DFT results

K2TlLa3Se6 (C2/m) was studied in r²SCAN+rVV10, where its average volume per atom equals 31.8 Å^3/atom.